First-principles data

formula, symmetry, system, method, result
Mo3Ge2, I-42m, no spin, r²SCAN, ρ 9.26 g/cc; cohesive energy per atom 4.98 eV per atom; electronic density of states at the Fermi level N(EF) 0.417 per eV per atom
GaAlSbSe, "P-3m1, no. 164", orbitals: Al Ga Sb Se, r2SCAN+rVV10, Se-s character of the states at the Fermi energy in an isolated layer 1 %; relative Se p orbital weight at the Fermi energy of a free-standing single layer 2 %
Mo3Cr (110) surface, "P4/nmm, no. 129", -, r²SCAN, surface formation energy 2.81 J m-2
Mg3In4Te9, "C2, no. 5", "light: sun, lifetime: 1, gap: HSE06, bands: semilocal", "a photovoltaic cell's simulation (drift-diffusion, with HSE06's gap and AMSET on r2SCAN's bands)", solar-to-electric conversion efficiency 17.9 %; open-circuit voltage under solar illumination 0.93 V; short-circuit photocurrent normalised to incident solar power 241 mA/W; J–V curve fill factor under solar irradiation 80 %